crystal  system  theory  remark  result
Zn_4 on O-terminated TiN(111), O filling every site of the next N layer  lowest form found, unreacted with the surface  RPBE  the same calculation in r2SCAN+rVV10 missed its lab check; a larger cell may hold a lower, longer shape; an idealized termination  binding energy per atom against isolated adatoms (positive if bound) 0.28 eV; energy to detach one atom as an isolated adatom 0.46 eV; energy per atom relative to the bulk metal 0.45 eV; binding energy per atom against free atoms (positive if bound) 0.29 eV; energy to split into adsorbed clusters of 2 and 2 atoms 1.04 eV
cluster of 4 Zn atoms on Ir(111)  lowest form found, unreacted with the surface  r²SCAN+rVV10  this method missed its lab check; a larger cell may hold a lower, longer shape  binding energy per atom against isolated adatoms (positive if bound) 0.12 eV; energy to detach one atom as an isolated adatom 0.09 eV; energy per atom relative to the bulk metal -0.51 eV; binding energy per atom against free atoms (positive if bound) 2.19 eV; energy to split into adsorbed clusters of 2 and 2 atoms 0.40 eV
a 3-atom Ni cluster on monolayer 1T-PtSe2  lowest form found, unreacted with the surface  r²SCAN+rVV10  this method missed its lab check; rests on an intact structure that is metastable against reacting with the surface  binding energy per atom against isolated adatoms (positive if bound) 0.20 eV; energy to detach one atom as an isolated adatom 0.55 eV; energy per atom relative to the bulk metal 1.94 eV; binding energy per atom against free atoms (positive if bound) 2.91 eV
Re_2/θ-TaN(0001) with 1 ML NH occupying the next N sites  lowest form found, unreacted with the surface  r²SCAN+rVV10  this method missed its lab check; rests on an intact structure that is metastable against reacting with the surface; the program warned about an electronic state; the slab's magnetism may be an artefact; an idealized termination  binding energy per atom against isolated adatoms (positive if bound) 0.63 eV; energy to detach one atom as an isolated adatom 1.26 eV; energy per atom relative to the bulk metal 4.07 eV; binding energy per atom against free atoms (positive if bound) 3.89 eV
2-atom Bi cluster on bare β-Si3N4(0001)  lowest form found, unreacted with the surface  r²SCAN+rVV10  this method missed its lab check; the surface is metastable, as it has a lower form  binding energy per atom against isolated adatoms (positive if bound) 0.57 eV; energy to detach one atom as an isolated adatom 1.14 eV; binding energy per atom against free atoms (positive if bound) 3.40 eV
Re_2 on clean NiSi(010) (space group Pnma, b shortest)  lowest form found, including any reaction with the surface  RPBE  the same calculation in r2SCAN+rVV10 missed its lab check; may include a change of the surface itself; it reacts with the surface, and a lower structure may well be missing; the thin slab distorts; the surface is metastable, as it has a lower form  binding energy per atom against isolated adatoms (positive if bound) 0.15 eV; energy per atom relative to the bulk metal 0.72 eV; binding energy per atom against free atoms (positive if bound) 6.32 eV
3-atom Mg cluster on the bare AlN(10-10) surface  lowest form found, unreacted with the surface  rev-vdW-DF2  the same calculation in r2SCAN+rVV10 missed its lab check  binding energy per atom against isolated adatoms (positive if bound) -0.02 eV; energy per atom relative to the bulk metal 0.07 eV; binding energy per atom against free atoms (positive if bound) 1.30 eV
cluster of 4 Sb atoms on Pt(111)  lowest form found, unreacted with the surface  r²SCAN+rVV10  this method missed its lab check; a larger cell may hold a lower, longer shape; the program warned about an electronic state  binding energy per atom against isolated adatoms (positive if bound) -0.43 eV; energy to detach one atom as an isolated adatom -0.73 eV; binding energy per atom against free atoms (positive if bound) 4.61 eV; energy to split into adsorbed clusters of 2 and 2 atoms -0.68 eV